According to r2SCAN+rVV10, an F atom (bonded to 2 Hf of the surface) of reacted F2 (split into 2 × F (on Hf)) on monoclinic HfO₂ with a fluorinated (001) face carrying bridging fluorine at an areal density of 7.6 nm⁻² (coverage 0.95 per nm²) (remark: one of several forms of this termination; the surface is metastable, as it has a lower form; other products may be lower) has a minimum F–Hf bond distance to the substrate of 2.09 Å, a maximum F–Hf bond distance to the substrate of 2.13 Å and a height above the topmost non-hydrogen atom of the adsorbate-free surface of -0.1 Å.